First-principles data

rigid-ion Morse (force field) run on Zr3TiO8 (C222, #21), -1.5% biaxial strain parallel to (100) finished: energy relative to the unstrained cell = 4.435 meV/atom, mean in-plane stress, positive in tension = -3.527 GPa